First-principles data

| Formula | Space group | Case | Theory | Result |
|---|---|---|---|---|
| trigonal MnCo3Al2 | P-3m1 | +1.5% uniaxial strain along [0001] | AM05 | density of states within about 0.4 eV of the Fermi level 0.659 states/eV per atom; spin polarisation near the Fermi level 52.93 %; largest spin moment on one atom 2.578 μB |
| trigonal NbSi2C3 | P3m1 | at 6 GPa | MS2 | density of states within about 0.4 eV of the Fermi level 0.216 states/eV per atom |
| Hf3NbO8 | Cmmm | +1.5% uniaxial strain along [010] | optPBE-vdW | density of states within about 0.4 eV of the Fermi level 0.415 states/eV per atom |
| tetragonal ScHfCoZn | P4mm | spins alternating (001) planes | DFT-PBEsol | density of states within about 0.4 eV of the Fermi level 0.771 states/eV per atom; energy relative to the ferromagnetic start 1.71 meV per Co atom |